Computed values

| Compound | Space group | System | Theory | Remark | Ballistic conductance per unit cross-sectional area along the wire at 300 K [×10¹⁵ S/m²] |
|---|---|---|---|---|---|
| Ta2N | P-3m1 | free-standing 0.44 nm diameter [10-10] nanowire, 6 atoms per repeat, as Ta4N2, in a competing nonmagnetic state | RPBE on rescaled r2SCAN geometries | not checked against measurements; functionals differ widely on its moments; very sensitive to the Fermi level; another spin state competes | 2.48 |